DFT results

1. the gas-phase silylation HfI4 + Si2Cl6 → Hf(SiCl3)I3 + SiCl3I: ωB97X-D3(BJ) length of the reacting Hf–I bond in the first reactant 2.64 angstrom, Mayer bond order of the reacting Hf-I bond in the first reactant 1.26, q(Hf) (Hirshfeld, reactant 1) 0.39 e, reactive silicon–silicon bond length in the second reactant 2.31 angstrom, order of the reacting silicon-silicon bond in the second reactant from Mayer analysis 0.90, Si Hirshfeld charge (reaction site, second reactant) 0.24 e